Task: estimate the r2SCAN result for Ru4ZnZr3 in R-3m.
Answer: C_abs/V of a small sphere in water (400–700 nm) 8.5 μm²/μm³ and C_abs/V of a small sphere in water (700–1350 nm) 5.8 μm²/μm³

Q: What does r2SCAN + spin-orbit coupling give for CrRh2Sn in I4/mmm?
A: The magnetocrystalline anisotropy K is -2.74 MJ/m³ and the MAE is -1.0 meV per magnetic atom.

Q: What does r2SCAN give for ordered Sr1.5Ca0.5Au3Sn2 in R-3m?
A: The unscreened free-carrier plasma energy ħω_p is 3.35 eV, the lowest principal unscreened plasma frequency is 2.51 eV, the energy of the lowest-lying plasmon is 11.61 eV, the LSPR quality factor −ε′/ε″ (λ = 633 nm) is 0.15, the solar absorptance αs (opaque) is 40 % and the luminous transmittance of a 10 nm thick film is 27 %.

Q: What does r2SCAN give for HfMo5V4 in P4/mmm?
A: The ħω_p is 6.24 eV, the root-mean-square Fermi velocity is 5.11 ×10⁵ m/s, the product of electrical resistivity ρ and carrier mean free path λ is 7.09 ×10⁻¹⁶ Ω m², the minimum unscreened plasma frequency is 4.70 eV, the ωp,max is 6.88 eV and the electrical resistivity times electron mean free path (ρ·λ) for transport along the best axis is 5.82 ×10⁻¹⁶ Ω m².

Q: What does r2SCAN give for Fe3RuSc2 in P63/mmc?
A: The local magnetic moment on Sc is -0.56 μ_B, the local magnetic moment on Fe is 2.65 μ_B and the local magnetic moment on Ru is 0.60 μ_B.

Task: estimate the r2SCAN result for Ge2Sc6Se3Si in C2/m.
Answer: enthalpy of formation -1.39 eV atom⁻¹

Q: What does r2SCAN+rVV10 give for Y4CuTe3 in Cmmm?
A: The shear modulus of elasticity is 29.9 GPa, the Young's modulus (Y) is 77.6 GPa, the Poisson's coefficient ν is 0.30, the density ρ is 6.00 g/cm^3, the incompressibility K is 63.4 GPa and the universal anisotropy is 1.9.

Q: What does r2SCAN give for F6KRb2Yb in P21/c?
A: The mean Bader atomic volume of rubidium is 27.0 Å3, the mean Bader atomic volume of potassium is 19.1 Å3, the mean Bader atomic volume of ytterbium is 12.1 Å3 and the mean Bader atomic volume of fluorine is 18.1 Å3.